Calculated properties

PBEsol predicts that the Ga3InAs2Sb2/InAs heterostructure with a cation-first interface and −0.5% strain in InAs has a size of the barrier's strain of 1.11 %. PBEsol predicts that the CdS/Ga3InAs4 heterostructure with a cation-first interface and +0.8% strain in Ga3InAs4 has a size of the barrier's strain of 0.191 %. PBEsol gives the MgCdSe2/In2PAs heterostructure with a cation-first interface and +0.8% strain in In2PAs a size of the barrier's strain of 0.347 %. PBEsol gives the AlGaIn2As4/AlGa3As2Sb2 heterostructure with a cation-first interface and +0.25% strain in AlGa3As2Sb2 a size of the barrier's strain of 0.529 %. PBEsol gives the AlIn3As2Sb2-on-In2AsSb stack (In2AsSb strain +0%, anion-first sequence) a size of the barrier's strain of 1.56 %. PBEsol gives the MgCd3Se4/In2PAs heterostructure with a cation-first interface and +0.5% strain in In2PAs a size of the barrier's strain of 0.551 %. PBEsol gives AlInAs2 on GaInAs2 at +1% strain, cation first a size of the barrier's strain of 0.871 %. PBEsol predicts that the AlGa2InAs4/Ga3InAs4 heterostructure with a cation-first interface and +0.4% strain in Ga3InAs4 has a size of the barrier's strain of 0.335 %. PBEsol gives the ZnSe/Ga3InAs4 heterostructure with a cation-first interface and +0% strain in Ga3InAs4 a size of the barrier's strain of 2.37 %. PBEsol predicts that MgZn3Se3Te on Ga2In2PAs3 at +0.45% strain, cation first has a size of the barrier's strain of 0.417 %. PBEsol gives the cation-first AlP/SiGe3 heterojunction with P–Zn pairs at −0.5% substrate strain a size of the barrier's strain of 2.13 %. PBEsol predicts that the Al4AsSb3/GaSb heterostructure with a cation-first interface and +0.9% strain in GaSb has a size of the barrier's strain of 2.15 %. PBEsol predicts that the AlInAs2/InAs heterostructure with a cation-first interface and +0% strain in InAs has a size of the barrier's strain of 3.50 %. PBEsol predicts that the In2PAs/AlGaSb2 heterostructure with a cation-first interface and +0.25% strain in AlGaSb2 has a size of the barrier's strain of 2.81 %. PBEsol predicts that the anion-first AlIn3P4/Ga4As3Sb interface with Zn–Se pairs and Ga4As3Sb under −0.5% strain has a size of the barrier's strain of 0.552 %.